derived from a search for surface states (r²SCAN) gives MgHf2O5 in Cmcm a share of the crystal's semilocal gap that the face keeps of 92 %. derived from a search for surface states (r²SCAN+rVV10) predicts that ZnGaPS in R3m has a share of the crystal's semilocal gap that the face keeps of 91 %.